First-principles data

BeZn4S5 [I-4m2] by r2SCAN+D3(BJ) => theoretical band gap E_g 3.1 eV
LaYTl2Te4 [P2/m] by r2SCAN meta-GGA (remark: doubtful) => average high-frequency dielectric constant 8.401, directionally averaged long-wavelength refractive index 2.898
SrNiSeO6 [P312], at 4 GPa by r2SCAN meta-GGA => static ε_r 10
Ca4Pt2FeNiN2 [I4/mmm], +0.8% biaxial strain in the (001) plane by DFT (PBEsol) => D(E) averaged from about 0.2 eV below to about 0.2 eV above E_F 0.372 states/eV per atom, DOS spin polarization near E_F -12.86 %, max. atomic spin moment m_s 1.266 Bohr magnetons, total energy per atom referenced to zero strain 1.165 meV/atom, ⟨σ_∥⟩ (tension positive) 1.355 GPa